| Compound | Symmetry | System | Method | Isotropic surface stress f (tensile positive) [N/m] |
|---|---|---|---|---|
| ScGa2 intermetallic | Imma, No. 74 | (103) surface plane, Sc-terminated, with 2 Ga beneath | r²SCAN | 1.5 |
| Sc5Bi4Te (scandium bismuth telluride) | I4/m, No. 87 | (100) surface plane, terminated by a half-occupied layer of ScTe, with ScBi beneath | r2SCAN+rVV10 | 0.8 |
| B2Fe5P (001) surface | I4/mcm, No. 140 | terminated by a half-occupied layer of P, with 2 Fe beneath | r²SCAN | 1.2 |
| Zr2VMo3 intermetallic | R-3m, No. 166 | (01-12) surface plane, terminated by a half-occupied layer of VMo, with Zr beneath | r²SCAN | 3.1 |
| BaGeS4Si (110) surface | P21/m, No. 11 | S-terminated, with S and BaGe beneath | r2SCAN+rVV10 | -0.1 |
| Fe2Rh4ZnGa intermetallic | P4/mmm, No. 123 | (001) surface plane, terminated by a half-occupied layer of FeZn, with 2 Rh beneath | r²SCAN | 2.3 |
| Sr-122 (SrFe2As2) | I4/mmm, No. 139 | (101) surface plane, terminated by a half-occupied layer of Sr, with Fe beneath | r²SCAN | 0.0 |
| LaNi2Sn2 intermetallic | I4/mmm, No. 139 | (101) surface plane, terminated by a half-occupied layer of La, with Ni beneath | r²SCAN | 1.0 |